Calculated properties

crystal  symmetry  system  functional  DOS within ~0.4 eV of E_F [states/eV per atom]
Mo5RuAl2  P-4m2  neutral Al-on-Ru antisite, 32-atom cell  PBEsol  0.547